Calculations on diamond(001) contacted by Hf<sub>2</sub>Au with r²SCAN yield a γ<sub>int</sub> of 3.04 J m-2.